Calculated properties

Compound & System & Functional & Remark & Result \\
\hline
amorphous SiO2 with 4.1 OH/nm² & reaction O-H* + (O)2BCl* → (O)3B* + HCl (later ligand exchange; following O-H* + BCl3 → O-BCl2* + HCl and then O-H* + O-BCl2* → (O)2BCl* + HCl; the grafted B is bonded to two O of the surface), 1.45 nm² surface cell & transition-state theory on RPBE//r2SCAN+rVV10 & r2SCAN+rVV10 missed its lab check on barriers; may be largely strain; one patch of a glass that a learned potential made & log10 of the rate constant of crossing the barrier in s⁻¹ (from the start of the path, 100 °C) -12.8; log10 of the rate constant of crossing the barrier in s⁻¹ (from the start of the path, 200 °C) -7.5; log10 of the rate constant of crossing the barrier in s⁻¹ (from the start of the path, 300 °C) -4.1; log10 of the rate constant of crossing the barrier in s⁻¹ (from the start of the path, 400 °C) -1.7 \\
Si(100)-(2×1):H with one H on each dimer atom & etch step (*Si)2(*SiH)GeF + HF(g) + H2O(g) → (*Si)2GeF2 + *SiH2 + H2O(g) (HF breaking the Ge-Si dimer bond, with H2O as the proton's relay; Ge in place of the reacting Si atom), 1.18 nm² surface cell & transition-state theory on r2SCAN+rVV10 & this method missed its lab check on barriers & log10 of the rate constant of crossing the barrier in s⁻¹ (from the adsorbed state, 25 °C) -12.4; log10 of the rate constant of crossing the barrier in s⁻¹ (from the adsorbed state, 250 °C) -2.1; log10 of the rate constant of crossing the barrier in s⁻¹ (from the adsorbed state, 600 °C) 3.4 \\
fluorinated α-Al2O3(0001), with 15.3 F per nm² & ligand transfer F* + SiHCl(CH3)2 → H* + SiFCl(CH3)2, which hands H to a top Al atom (originally bonded to 3 O and 3 F), 1.37 nm² cell & transition-state theory on HSE06-D3(BJ)//r2SCAN+rVV10 & r2SCAN+rVV10 missed its lab check on barriers & log10 of the rate constant of crossing the barrier in s⁻¹ (from the adsorbed state, 150 °C) -22.7; log10 of the rate constant of crossing the barrier in s⁻¹ (from the adsorbed state, 250 °C) -15.9; log10 of the rate constant of crossing the barrier in s⁻¹ (from the adsorbed state, 350 °C) -11.3 \\
H-covered Si(001)-2×1 with unrebonded SB steps & reaction H* + H* → H2(g) (recombinative desorption) at two neighbouring atoms of a step's edge (Ge-H and Ge-H), 4.73 nm² surface cell & transition-state theory on RPBE//r2SCAN+rVV10 & r2SCAN+rVV10 missed its lab check on barriers; a spin crossing wasn't calculated; a state with two lone dangling bonds may have a lower, spin-polarized form & log10 of the rate constant of crossing the barrier in s⁻¹ (400 °C) 1.4; log10 of the rate constant of crossing the barrier in s⁻¹ (600 °C) 4.3; log10 of the rate constant of crossing the barrier in s⁻¹ (800 °C) 6.1; log10 of the rate constant of crossing the barrier in s⁻¹ (1000 °C) 7.3 \\